Simulation summary

Q: What does r2SCAN meta-GGA give for Ga2AsSeBr (Pmn21)?
A: The conduction-band density of states effective mass is 0.20 m₀, the electron effective mass in the lightest direction is 0.14 m₀, the largest principal value of the conduction-band effective mass tensor is 0.28 m₀, the vertical energy gap from the conduction band edge to the next band up is 0.73 eV, the hole DOS mass is 0.99 m₀ and the smallest principal effective mass of holes is 0.14 m₀.

Q: What does r2SCAN meta-GGA give for CrInS3 (R3c)?
A: The conduction-band density of states effective mass is 1.15 m₀, the electron effective mass in the lightest direction is 0.75 m₀, the largest principal value of the conduction-band effective mass tensor is 0.90 m₀, the vertical energy gap from the conduction band edge to the next band up is 0.60 eV, the hole DOS mass is 4.42 m₀ and the smallest principal effective mass of holes is 2.02 m₀.

Task: estimate the r2SCAN+rVV10 result for Li2CaS2 (P-3m1).
Answer: conduction-band density of states effective mass 3.49 m₀, electron effective mass in the lightest direction 0.51 m₀, largest principal value of the conduction-band effective mass tensor 3.65 m₀, vertical energy gap from the conduction band edge to the next band up 2.03 eV, hole DOS mass 1.97 m₀ and smallest principal effective mass of holes 0.89 m₀

Task: estimate the r2SCAN+rVV10 result for In7Te10 (R32).
Answer: conduction-band density of states effective mass 1.25 m₀, electron effective mass in the lightest direction 0.54 m₀, largest principal value of the conduction-band effective mass tensor 1.29 m₀, vertical energy gap from the conduction band edge to the next band up 0.35 eV, hole DOS mass 5.47 m₀ and smallest principal effective mass of holes 2.73 m₀

Task: estimate the r2SCAN+rVV10 result for CuSH (R3m).
Answer: conduction-band density of states effective mass 0.30 m₀, electron effective mass in the lightest direction 0.19 m₀, largest principal value of the conduction-band effective mass tensor 0.79 m₀, vertical energy gap from the conduction band edge to the next band up 4.48 eV, hole DOS mass 4.35 m₀ and smallest principal effective mass of holes 0.41 m₀

Q: What does r2SCAN meta-GGA give for SrP3 (C2/m)?
A: The conduction-band density of states effective mass is 0.57 m₀, the electron effective mass in the lightest direction is 0.21 m₀, the largest principal value of the conduction-band effective mass tensor is 1.34 m₀, the vertical energy gap from the conduction band edge to the next band up is 0.81 eV, the hole DOS mass is 1.92 m₀ and the smallest principal effective mass of holes is 0.25 m₀.

Q: What does r2SCAN meta-GGA give for Si7O13 (P21)?
A: The conduction-band density of states effective mass is 1.11 m₀, the electron effective mass in the lightest direction is 0.62 m₀, the largest principal value of the conduction-band effective mass tensor is 16 m₀, the vertical energy gap from the conduction band edge to the next band up is 0.56 eV, the hole DOS mass is 1.40 m₀ and the smallest principal effective mass of holes is 0.46 m₀.

Task: estimate the r2SCAN meta-GGA result for BPS4 (I222).
Answer: conduction-band density of states effective mass 1.87 m₀, r2SCAN electron effective mass m_n* (minimum over directions) 0.75 m₀, largest principal value of the conduction-band effective mass tensor 3.89 m₀, vertical energy gap from the conduction band edge to the next band up 1.85 eV, hole DOS mass 2.85 m₀ and smallest principal effective mass of holes 0.99 m₀

Q: What does r2SCAN+rVV10 give for Hg2InSe3I (P1)?
A: The conduction-band density of states effective mass is 0.13 m₀, the electron effective mass in the lightest direction is 0.13 m₀, the largest principal value of the conduction-band effective mass tensor is 0.16 m₀, the vertical energy gap from the conduction band edge to the next band up is 1.15 eV, the hole DOS mass is 1.06 m₀ and the smallest principal effective mass of holes is 0.35 m₀.

Q: What does r2SCAN meta-GGA give for Sn2SiSe4 (Pc)?
A: The conduction-band density of states effective mass is 2.14 m₀, the electron effective mass in the lightest direction is 0.65 m₀, the largest principal value of the conduction-band effective mass tensor is 1.95 m₀, the vertical energy gap from the conduction band edge to the next band up is 0.40 eV, the hole DOS mass is 0.85 m₀ and the smallest principal effective mass of holes is 0.16 m₀.

Q: What does r2SCAN meta-GGA give for AcGaO3 (R-3c)?
A: The conduction-band density of states effective mass is 0.31 m₀, the electron effective mass in the lightest direction is 0.30 m₀, the largest principal value of the conduction-band effective mass tensor is 0.33 m₀, the vertical energy gap from the conduction band edge to the next band up is 1.06 eV, the hole DOS mass is 7.59 m₀ and the smallest principal effective mass of holes is 0.86 m₀.

Task: estimate the r2SCAN+D4 result for NbTe4I (C2/m).
Answer: conduction-band density of states effective mass 1.79 m₀, closest approach in energy of the next band to the lowest conduction band in the vicinity of the CBM 0.79 eV, electron effective mass in the lightest direction 0.38 m₀, largest principal value of the conduction-band effective mass tensor 2.97 m₀, vertical energy gap from the conduction band edge to the next band up 1.21 eV and hole DOS mass 1.14 m₀

Q: What does r2SCAN+rVV10 give for Zn2SbI (I-42d)?
A: The conduction-band density of states effective mass is 0.13 m₀, the electron effective mass in the lightest direction is 0.14 m₀, the largest principal value of the conduction-band effective mass tensor is 0.14 m₀, the vertical energy gap from the conduction band edge to the next band up is 0.86 eV, the hole DOS mass is 2.64 m₀ and the smallest principal effective mass of holes is 0.57 m₀.

Task: estimate the r2SCAN meta-GGA result for Nb2Sn2O7 pyrochlore.
Answer: conduction-band density of states effective mass 1.59 m₀, electron effective mass in the lightest direction 1.11 m₀, largest principal value of the conduction-band effective mass tensor 1.11 m₀, vertical energy gap from the conduction band edge to the next band up 0.00 eV, hole DOS mass 11.22 m₀ and smallest principal effective mass of holes 4.59 m₀

Q: What does r2SCAN+rVV10 give for MnLiSb (P4/nmm)?
A: The conduction-band density of states effective mass is 3.47 m₀, the electron effective mass in the lightest direction is 1.27 m₀, the largest principal value of the conduction-band effective mass tensor is 2.17 m₀, the vertical energy gap from the conduction band edge to the next band up is 0.00 eV, the hole DOS mass is 2.86 m₀ and the smallest principal effective mass of holes is 0.73 m₀.

Task: estimate the r2SCAN+rVV10 result for BiSBr (P4/nmm).
Answer: conduction-band density of states effective mass 0.73 m₀, electron effective mass in the lightest direction 0.14 m₀, largest principal value of the conduction-band effective mass tensor 1.54 m₀, vertical energy gap from the conduction band edge to the next band up 0.40 eV, hole DOS mass 1.29 m₀ and smallest principal effective mass of holes 0.17 m₀

Task: estimate the r2SCAN+rVV10 result for MnCuKSe2 (I-4m2).
Answer: conduction-band density of states effective mass 0.32 m₀, electron effective mass in the lightest direction 0.33 m₀, largest principal value of the conduction-band effective mass tensor 0.36 m₀, vertical energy gap from the conduction band edge to the next band up 0.36 eV, hole DOS mass 2.56 m₀ and smallest principal effective mass of holes 0.71 m₀

Task: estimate the r2SCAN meta-GGA result for delafossite ScCuO2 (R-3m).
Answer: conduction-band density of states effective mass 1.94 m₀, electron effective mass in the lightest direction 0.71 m₀, largest principal value of the conduction-band effective mass tensor 0.84 m₀, vertical energy gap from the conduction band edge to the next band up 1.52 eV, hole DOS mass 13.30 m₀ and smallest principal effective mass of holes 1.70 m₀

Q: What does r2SCAN meta-GGA give for MgBr2 (P-3m1)?
A: The conduction-band density of states effective mass is 0.30 m₀, the electron effective mass in the lightest direction is 0.29 m₀, the largest principal value of the conduction-band effective mass tensor is 0.35 m₀, the vertical energy gap from the conduction band edge to the next band up is 1.51 eV, the m*_DOS of holes (r2SCAN) is 2.11 m₀ and the smallest principal effective mass of holes is 0.52 m₀.

Q: What does r2SCAN meta-GGA give for half-Heusler ZnLiN?
A: The conduction-band density of states effective mass is 0.15 m₀, the electron effective mass in the lightest direction is 0.16 m₀, the largest principal value of the conduction-band effective mass tensor is 0.16 m₀, the hole DOS mass is 2.61 m₀, the smallest principal effective mass of holes is 0.87 m₀ and the hole effective mass in the heaviest direction is 0.87 m₀.

Task: estimate the r2SCAN meta-GGA result for CdNaP (Pnma).
Answer: conduction-band density of states effective mass 0.08 m₀, electron effective mass in the lightest direction 0.07 m₀, largest principal value of the conduction-band effective mass tensor 0.10 m₀, vertical energy gap from the conduction band edge to the next band up 0.51 eV, hole DOS mass 1.02 m₀ and smallest principal effective mass of holes 0.34 m₀

Task: estimate the r2SCAN+D4 result for CdI2-type GeI2.
Answer: conduction-band density of states effective mass 0.45 m₀, closest approach in energy of the next band to the lowest conduction band in the vicinity of the CBM 0.40 eV, electron effective mass in the lightest direction 0.25 m₀, largest principal value of the conduction-band effective mass tensor 1.77 m₀, vertical energy gap from the conduction band edge to the next band up 0.46 eV and hole DOS mass 5.39 m₀

Task: estimate the r2SCAN meta-GGA result for Cd2Rb2TeO6 (C2/m).
Answer: conduction-band density of states effective mass 0.38 m₀, electron effective mass in the lightest direction 0.34 m₀, largest principal value of the conduction-band effective mass tensor 0.50 m₀, vertical energy gap from the conduction band edge to the next band up 3.49 eV, hole DOS mass 12.98 m₀ and smallest principal effective mass of holes 3.77 m₀

Q: What does r2SCAN+rVV10 give for Sn2SiS4 (P2/c)?
A: The conduction-band density of states effective mass is 1.06 m₀, the electron effective mass in the lightest direction is 0.42 m₀, the largest principal value of the conduction-band effective mass tensor is 1.33 m₀, the vertical energy gap from the conduction band edge to the next band up is 0.71 eV, the hole DOS mass is 1.25 m₀ and the smallest principal effective mass of holes is 0.18 m₀.

Q: What does r2SCAN meta-GGA give for CuLaSe2 (P21/c)?
A: The conduction-band density of states effective mass is 0.53 m₀, the electron effective mass in the lightest direction is 0.34 m₀, the largest principal value of the conduction-band effective mass tensor is 1.48 m₀, the vertical energy gap from the conduction band edge to the next band up is 0.99 eV, the hole DOS mass is 0.67 m₀ and the smallest principal effective mass of holes is 0.22 m₀.

Q: What does r2SCAN meta-GGA give for BeSiN2 (Pmc21)?
A: The conduction-band density of states effective mass is 0.77 m₀, the electron effective mass in the lightest direction is 0.35 m₀, the largest principal value of the conduction-band effective mass tensor is 0.60 m₀, the vertical energy gap from the conduction band edge to the next band up is 2.85 eV, the hole DOS mass is 3.08 m₀ and the smallest principal effective mass of holes is 0.88 m₀.

Q: What does r2SCAN+rVV10 give for HgPbCs2Br6 (Fm-3m)?
A: The conduction-band density of states effective mass is 0.59 m₀, the electron effective mass in the lightest direction is 0.24 m₀, the largest principal value of the conduction-band effective mass tensor is 0.24 m₀, the vertical energy gap from the conduction band edge to the next band up is 3.84 eV, the hole DOS mass is 1.43 m₀ and the smallest principal effective mass of holes is 0.45 m₀.

Q: What does r2SCAN meta-GGA give for FeKS2 (C2/c)?
A: The conduction-band density of states effective mass is 5.888 m₀, the electron effective mass in the lightest direction is 2.231 m₀, the largest principal value of the conduction-band effective mass tensor is 24.152 m₀, the vertical energy gap from the conduction band edge to the next band up is 0.12 eV, the hole DOS mass is 2.303 m₀ and the smallest principal effective mass of holes is 0.763 m₀.

Q: What does r2SCAN meta-GGA give for thortveitite-type Ca2As2O7 (C2/m)?
A: The conduction-band density of states effective mass is 0.53 m₀, the electron effective mass in the lightest direction is 0.42 m₀, the largest principal value of the conduction-band effective mass tensor is 0.62 m₀, the vertical energy gap from the conduction band edge to the next band up is 2.75 eV, the hole DOS mass is 5.31 m₀ and the smallest principal effective mass of holes is 2.81 m₀.

Q: What does r2SCAN+rVV10 give for NbO2Cl (P21/m)?
A: The conduction-band density of states effective mass is 1.08 m₀, the electron effective mass in the lightest direction is 0.53 m₀, the largest principal value of the conduction-band effective mass tensor is 6.74 m₀, the vertical energy gap from the conduction band edge to the next band up is 0.29 eV, the hole DOS mass is 5.57 m₀ and the smallest principal effective mass of holes is 2.15 m₀.

Q: What does r2SCAN meta-GGA give for perovskite YGaO3 (Pnma)?
A: The conduction-band density of states effective mass is 0.48 m₀, the electron effective mass in the lightest direction is 0.42 m₀, the largest principal value of the conduction-band effective mass tensor is 0.53 m₀, the vertical energy gap from the conduction band edge to the next band up is 1.83 eV, the hole DOS mass is 4.81 m₀ and the smallest principal effective mass of holes is 2.35 m₀.

Q: What does r2SCAN+D4 give for β-HgCu2I4?
A: The conduction-band density of states effective mass is 0.27 m₀, the closest approach in energy of the next band to the lowest conduction band in the vicinity of the CBM is 2.11 eV, the electron effective mass in the lightest direction is 0.25 m₀, the largest principal value of the conduction-band effective mass tensor is 0.41 m₀, the vertical energy gap from the conduction band edge to the next band up is 2.15 eV and the hole DOS mass is 2.62 m₀.